Calculated properties

Pt(MeCp)Me3 adsorbed on bare W(110) (non-dissociative adsorption, θ = 0.88 nm⁻²) was studied in rev-vdW-DF2 (remark: partly dissociated, with a bond stretched by over 18%; at best metastable, as a reacted form is lower in r2SCAN+rVV10), where its length of the shortest adsorbate-to-surface C-W bond equals 2.20 Å.